First-principles data

Compound	Theory	Result
Fm-3m NbN(100) on Pnma GdScO3(100)	r2SCAN+rVV10	shortest distance across the interface 2.06 angstrom; interface dipole potential step ΔV 0.15 eV
cubic HfMo2(100)/orthorhombic Cd2GeAs4(001) interface	r2SCAN+rVV10	shortest distance across the interface 2.53 angstrom; interface dipole potential step ΔV -0.79 eV
cubic barium sulfide (100)/silica(001) [P41212] interface	r2SCAN+rVV10	shortest distance across the interface 2.09 angstrom
cubic carbon(111)/orthorhombic KAs(001) interface	r2SCAN+rVV10	shortest distance across the interface 2.01 angstrom